Computed values

| Crystal | System | Functional | Remark | Result |
|---|---|---|---|---|
| PH3 on F-terminated Si(111), all top-layer Si dangling bonds capped by F | undissociated, 0.87 molecules/nm² | r2SCAN+rVV10 | an idealized termination | net Bader charge on the adsorbate 0.10 e; vacuum level shift on adsorption -0.47 eV |
| Al(N(CH3)2)3 adsorbed on Al/Ni-terminated NiAl(110) precovered with 21.9 Ni per nm² | surface cell area 1.64 nm² | rev-vdW-DF2 | the program warned about an electronic state | net Bader charge on the adsorbate 0.43 e; work function change on adsorption -1.19 eV; highest harmonic wavenumber of the adsorbate 3090 cm-1 |
| SiH3SiHSiH3 on Si-terminated Mo3Si(110) with 8.9 preadsorbed Si atoms per nm² | surface cell area 1.35 nm² | rev-vdW-DF2 | - | net Bader charge on the adsorbate 0.17 e; work function change on adsorption -0.27 eV; highest harmonic wavenumber of the adsorbate 2161 cm-1 |
| trisilylamine adsorbed on fluorinated bixbyite In2O3(111), with 3.4 bridging F per nm² | undissociated, 0.56 molecules/nm² | r2SCAN+rVV10 | at best metastable, as a reacted form is lower in r2SCAN+rVV10; a bond of the surface opens | net Bader charge on the adsorbate 0.28 e; vacuum level shift on adsorption -0.23 eV |
| CH3CH2O on the Ru(0001) surface at a hexafluoroacetylacetonate precoverage of 1.3 nm⁻² | 1.59 nm² cell, hfac: hexafluoroacetylacetonate | rev-vdW-DF2 | - | net Bader charge on the adsorbate -0.42 e; work function change on adsorption -0.29 eV; highest harmonic wavenumber of the adsorbate 3015 cm-1 |
| pyridine adsorbed on fluorinated α-Al2O3(0001), with 5.1 terminal F and 5.1 bridging F per nm² | undissociated, 0.73 molecules/nm² | r2SCAN+rVV10 | a bond of the surface opens | net Bader charge on the adsorbate 0.08 e; vacuum level shift on adsorption -1.61 eV |
| Si2H6 precursor or reactant on an unpassivated monoclinic HfO2(001) surface | undissociated, 0.95 molecules/nm² | r2SCAN+rVV10 | the surface is metastable, as it has a lower form; at best metastable, as a reacted form is lower in r2SCAN+rVV10; a bond of the surface opens; some Bader basins are ill defined | net Bader charge on the adsorbate 0.24 e |
| Mo(NH3)P(PF3) on Mo/N-terminated β-Mo2N(001) | - | rev-vdW-DF2 | some starts fell apart, so it may be short-lived | net Bader charge on the adsorbate -0.78 e; work function change on adsorption (one adsorbate per 1.08 nm²) -0.54 eV; highest harmonic wavenumber of the adsorbate 3455 cm-1 |
| Zr(NEtMe)4 adsorbed on fluorinated bixbyite Y2O3(111), with 3.1 bridging F per nm² | coverage 0.52 per nm², intact | r2SCAN+rVV10 | - | net Bader charge on the adsorbate -0.09 e; vacuum level shift on adsorption -0.29 eV |
| Al(CH3)2 adsorbed on Al-terminated Al3Ti(110) precovered with 17.1 Al per nm² | 1.4 nm² cell | rev-vdW-DF2 | - | net Bader charge on the adsorbate 0.03 e; work function change on adsorption 0.00 eV; highest harmonic wavenumber of the adsorbate 3011 cm-1 |
| SiMe3(NHSiMe3) adsorbed on α-cristobalite SiO2(101) with 4.9 F per nm² | undissociated, 0.61 molecules/nm² | r2SCAN+rVV10 | - | net Bader charge on the adsorbate 0.04 e; vacuum level shift on adsorption -0.11 eV |
| WCl5 on the clean rutile SnO2(110) surface | undissociated, 0.78 molecules/nm² | r2SCAN+rVV10 | the gap nearly closes, so it's sensitive to the cell and method; at best metastable, as a reacted form is lower in r2SCAN+rVV10 | net Bader charge on the adsorbate 0.25 e; vacuum level shift on adsorption -0.50 eV; magnitude of the adsorbate's Hirshfeld spin moment 0.38 μB |
| SiI2OCH(CH3)2 adsorbed on the (131) surface of C54-phase TiSi2 with mixed Si/Ti termination (lattice parameters a < b < c) | - | rev-vdW-DF2 | some starts fell apart, so it may be short-lived | net Bader charge on the adsorbate -0.72 e; work function change on adsorption (one adsorbate per 1.11 nm²) -0.06 eV; highest harmonic wavenumber of the adsorbate 3048 cm-1 |
| acetic acid adsorbed on bare TiC(100) | coverage 0.82 per nm², intact | r2SCAN+rVV10 | - | net Bader charge on the adsorbate -0.09 e; work function change on adsorption -0.58 eV |
| AlClI3 at Al-terminated ZrAl3(110) (D0₂₃ phase) | - | rev-vdW-DF2 | some starts fell apart, so it may be short-lived | net Bader charge on the adsorbate -0.76 e; work function change on adsorption (one adsorbate per 1.47 nm²) 0.51 eV; highest harmonic wavenumber of the adsorbate 511 cm-1 |
| ZnEt2 adsorbed on AlN(0001), with OH on three in four of the top Al atoms and H2O on the rest | undissociated, 1.00 molecules/nm² | r2SCAN+rVV10 | the slab has an unscreened polarization field; the surface is metastable, as it has a lower form | net Bader charge on the adsorbate 0.05 e; vacuum level shift on adsorption 0.46 eV |
| atomic H adsorbed on Al-terminated γ-TiAl(110) precovered with 17.5 Al per nm² | surface cell area 1.37 nm² | rev-vdW-DF2 | - | net Bader charge on the adsorbate -0.81 e; work function change on adsorption -0.05 eV; highest harmonic wavenumber of the adsorbate 969 cm-1 |
| CHOH adsorbed on Rh(211) precovered with 9.4 CO per nm² | 1.07 nm² cell | rev-vdW-DF2 | - | net Bader charge on the adsorbate 0.14 e; work function change on adsorption -0.10 eV; highest harmonic wavenumber of the adsorbate 3400 cm-1 |
| SiH3SiHSiH3 adsorbed on Si-terminated TaSi2(10-12) precovered with 15.7 F per nm² | 1.53 nm² cell | rev-vdW-DF2 | the surface itself rearranges; the layer rearranges into a lower form than its reference; the search may have missed a lower arrangement of the layer; may include a further rebuilding of the surface | net Bader charge on the adsorbate 0.37 e; work function change on adsorption -0.48 eV; highest harmonic wavenumber of the adsorbate 2212 cm-1 |
| H2O2 adsorbed on NH2/NH3-terminated GaN(0001), 3 NH2 and 1 NH3 per 4 top Ga atoms | undissociated, 0.95 molecules/nm² | r2SCAN+rVV10 | the slab has an unscreened polarization field | net Bader charge on the adsorbate -0.08 e; vacuum level shift on adsorption 0.20 eV |
| Al(CH3)2Cl adsorbed on Al-terminated RuAl(100) precovered with 1.9 tmm per nm² | 1.07 nm² cell, tmm: trimethylenemethane | rev-vdW-DF2 | - | net Bader charge on the adsorbate -0.37 e; work function change on adsorption 0.19 eV; highest harmonic wavenumber of the adsorbate 2999 cm-1 |
| H* on Si-terminated PtSi(011), axes b < a < c, pre-covered by 3.8 CH2CHCH2*/nm² | surface cell area 1.58 nm² | rev-vdW-DF2 | - | net Bader charge on the adsorbate -0.63 e; work function change on adsorption 0.16 eV; highest harmonic wavenumber of the adsorbate 2041 cm-1 |
| CH3CCHC adsorbed on Al-terminated Ni2Al3(10-11) | - | rev-vdW-DF2 | - | net Bader charge on the adsorbate -2.90 e; work function change on adsorption (one adsorbate per 1.21 nm²) 0.13 eV; highest harmonic wavenumber of the adsorbate 2959 cm-1 |
| atomically adsorbed iodine on the Si termination of tetragonal WSi2(112) after preadsorption of 14.5 Si atoms per nm² | surface cell area 1.24 nm² | rev-vdW-DF2 | the search may have missed a lower arrangement of the layer | net Bader charge on the adsorbate -0.45 e; work function change on adsorption -0.01 eV; highest harmonic wavenumber of the adsorbate 130 cm-1 |
| Hf(NMe2)4 adsorbed on bare tetragonal SrTiO3(001), TiO2-ended | undissociated, 0.83 molecules/nm² | r2SCAN+rVV10 | partly dissociated, with a bond stretched by over 18%; the real surface's reconstruction is left out; at best metastable, as a reacted form is lower in r2SCAN+rVV10; a bond of the surface opens | net Bader charge on the adsorbate 0.31 e; vacuum level shift on adsorption -0.25 eV |
| CH3NCH adsorbate on Al/Cu-terminated η2-CuAl(001) slab (axes b < c < a) | - | rev-vdW-DF2 | - | net Bader charge on the adsorbate -0.95 e; work function change on adsorption (one adsorbate per 1.23 nm²) -0.44 eV; highest harmonic wavenumber of the adsorbate 3012 cm-1 |
| N2O adsorbed on Ir(111) already carrying 2.9 PF3 adsorbates per square nanometre | surface cell area 1.03 nm² | rev-vdW-DF2 | - | net Bader charge on the adsorbate -0.67 e; work function change on adsorption 0.22 eV; highest harmonic wavenumber of the adsorbate 1540 cm-1 |
| ring fragment cyclo[C(CH3)(NCH3)N(CH3)SiH2] on Ni/Si-terminated NiSi(010), axes b < a < c | - | rev-vdW-DF2 | a bond is so stretched that an adsorbate may be little more than its pieces; some starts fell apart, so it may be short-lived | net Bader charge on the adsorbate -0.88 e; work function change on adsorption (one adsorbate per 1.16 nm²) -1.02 eV; highest harmonic wavenumber of the adsorbate 3019 cm-1 |
| SiH2I adsorbed on Ni-terminated δ-Ni2Si(100) (axes b < a < c) precovered with 5.7 CO per nm² | surface cell area 1.05 nm² | rev-vdW-DF2 | the layer rearranges into a higher form than its reference, and a lower one may exist | net Bader charge on the adsorbate 0.19 e; work function change on adsorption -0.19 eV; highest harmonic wavenumber of the adsorbate 2156 cm-1 |
| otherwise bare (001) surface of tetragonal β-Mo2N-type W2N with adsorbed WF6 | undissociated, 0.68 molecules/nm² | r2SCAN+rVV10 | partly dissociated, with a bond stretched by over 18%; the surface is metastable, as it has a lower form | net Bader charge on the adsorbate -1.52 e; work function change on adsorption 0.94 eV |
| Cu(acac)2 adsorbed on Al-terminated θ-CuAl2(001) precovered with 16.4 H per nm² | 1.83 nm² cell, acac: acetylacetonate | rev-vdW-DF2 | the surface itself rearranges; the layer rearranges into a higher form than its reference, and a lower one may exist; may include a further rebuilding of the surface | net Bader charge on the adsorbate -1.90 e; work function change on adsorption -1.45 eV; highest harmonic wavenumber of the adsorbate 3112 cm-1 |
| Co(iPr-dad)2 adsorbed on Si-terminated CoSi2(111) precovered with 4.0 CH3 per nm² | 1.49 nm² cell, iPr-dad: 1,4-diisopropyl-1,4-diazabutadiene | rev-vdW-DF2 | - | net Bader charge on the adsorbate 0.21 e; work function change on adsorption -0.90 eV; highest harmonic wavenumber of the adsorbate 3104 cm-1 |